DFT results

scheelite-type WSrO4 (101) surface / r2SCAN+rVV10 / surface energy per unit area: 0.8 J/m^2
SrSc2Hf4S12 (P-31m) / r2SCAN+rVV10 / modulus of rigidity: 26 GPa / Young modulus: 66 GPa
MgGe2TeSe2 (P-3m1, #164) / r2SCAN+rVV10 / formation energy from the elements: -0.5 eV/atom
Y2Tc3Ir (P63/mmc) / PBEsol / modulus of rigidity: 61 GPa / Young modulus: 166 GPa
ZrNF (P21/c) / r2SCAN+rVV10 / B0: 169 GPa
Al8Si3C9 (R-3, #148) / r2SCAN / formation energy from the elements: 0.0 eV/atom
AlTe (20-1) surface (C2/m, #12) / r2SCAN+rVV10 / surface energy per unit area: 0.1 J/m^2
K2HF (R-3m) / r2SCAN / formation energy from the elements: -1.6 eV/atom